PBEsol gives a Mn_Ni center in HfPtNi4 [F-43m] (on 1 of 16 sublattice sites) a DOS within ~0.4 eV of EF of 1.052 states/eV per atom, a degree of spin polarisation around EF of 0.90 %, a total magnetization of the cell of 3.517 μB and a maximum spin magnetic moment on a single atom of 2.760 μB.
PBEsol gives a neutral H_i center in Ti4Pt3 [R-3] (28-atom supercell) a DOS within ~0.4 eV of EF of 1.038 states/eV per atom.
HSE06 predicts that a neutral Sc vacancy in Sc6Ga2O [Fm-3m] (36-atom cell) has a DOS within ~0.4 eV of EF of 0.772 states/eV per atom.
r2SCAN predicts that a neutral V_W center in NbWRuCo5 [Pmm2] (32-atom supercell) has a DOS within ~0.4 eV of EF of 1.072 states/eV per atom.
r2SCAN predicts that skutterudite EuFe4P12 has a DOS within ~0.4 eV of EF of 0.377 states/eV per atom, a degree of spin polarisation around EF of 62.87 % and a maximum spin magnetic moment on a single atom of 6.334 μB.
HSE06 gives W2Ru3Ir3 [P-6m2] a DOS within ~0.4 eV of EF of 0.327 states/eV per atom.
vdW-DF3-opt1 predicts that Mo5B2P [Fmmm] has a DOS within ~0.4 eV of EF of 0.656 states/eV per atom.
r2SCAN+rVV10 predicts that a neutral Mn vacancy in a sheet of CrMnSe4 (36-atom cell) has a DOS within ~0.4 eV of EF of 0.391 states/eV per atom, a degree of spin polarisation around EF of 53.73 %, a total magnetization of the cell of 24.93 μB and a maximum spin magnetic moment on a single atom of 3.272 μB.